Simulation summary

compound, symmetry, measured, theory, result
2H-WSe2, -, band gap 1.2 eV (layer-type), HSE06@PBE, calculated band gap 1.43 eV
TiBr3, "R-3, No. 148", -, DFT (LDA), density of states within about 0.2 eV of the Fermi level 0.719 states/eV per atom; spin polarisation near the Fermi level 99.77 %; largest spin moment on one atom 1.058 μB